First-principles data

Compound  Symmetry  System  Theory  Remark  net unpaired spin inside the atomic Voronoi polyhedron [electrons]
diamond cubic Si  Fd-3m  S on Si's site next to Sb on Si's site, charge 0, spin 1/2, about C3v symmetry, nucleus: Si with 4 Si at 2.35 to 2.36 Å, 3.86 Å from the atom with the most spin, mean of 3 alike  DD-PBE0 on HSE06 geometries  the cell is far too small for this state  0.010
monoclinic HfO2  P21/c  Ag on Hf's site, charge 0, spin 1/2, about C1 symmetry, nucleus: Hf with 7 O at 2.04 to 2.25 Å, 3.48 Å from the atom with the most spin  r2SCAN on HSE06 geometries  -  -0.001
4H-SiC  No. 186  nearest-neighbor C_Si–O_C pair, 4H polytype, charge +1, spin 1/2, on the hexagonal site of C and the quasi-cubic site of Si, about Cs symmetry, nucleus: Si with 4 C at 1.87 to 1.91 Å, 2.67 Å from the atom with the most spin, mean of 2 alike  r2SCAN on HSE06 geometries  -  0.037
ordered Hf0.5Zr0.5O2  No. 7  nearest-neighbor La_Zr–Vac_O pair, polar orthorhombic phase, Hf and Zr in alternate (001) planes, charge 0, spin 1/2, on the O site with 1 Hf and 2 Zr at a mean 2.11 Å, about C1 symmetry, nucleus: La with 7 O at 2.30 to 2.81 Å, part of the defect, 3.71 Å from the atom with the most spin  r2SCAN on HSE06 geometries  -  0.200
monoclinic ZrO2  P21/c  F on O's site next to Y on Zr's site, charge -1, spin 1/2, on the O site with 3 Zr at a mean 2.09 Å, about C1 symmetry, nucleus: Zr with 7 O at 2.08 to 2.26 Å, 3.24 Å from the atom with the most spin  DD-PBE0 on HSE06 geometries  -  0.166
zircon-type HfSiO4  -  nearest-neighbor B_Si–Ti_Hf pair, charge 0, spin 1/2, about Cs symmetry, nucleus: Si with 4 O at 1.62 to 1.64 Å, 3.14 Å from the atom with the most spin  DD-PBE0 on HSE06 geometries  a lower, rearranged state exists  -0.001
w-AlN  -  nearest-neighbor Hf_Al–S_N pair, charge 0, spin 1, about C3v symmetry, nucleus: Hf with 4 N at 2.10 to 2.45 Å and 1 S at 2.40 Å, part of the defect and with the most spin  DD-PBE0 on HSE06 geometries  -  0.901
zinc-blende GaP  F-43m  Ti on Ga's site, charge 0, spin 1/2, about D2 symmetry, nucleus: P with 4 Ga at 2.36 Å, 5.95 Å from the atom with the most spin, mean of 4 alike  PBEsol on HSE06 geometries  another electronic state than HSE06's  -0.002